* short-circuited Pt(111)/wurtzite Al₀.₆₇Sc₀.₃₃N(0001)/Pt(111) capacitor, 8 cation planes thick, ordered alloy with zigzag chains of the rarer cation, fcc Pt strained to fit the film, abrupt single-domain model, with 1/3 N added for each outermost cation at its top interface, polarized away from the top interface: RPBE on r2SCAN+rVV10 geometries (remark: not checked against measurements) E_⊥ in the film (normal to the film plane, negative if opposing P) -0.7 MV/cm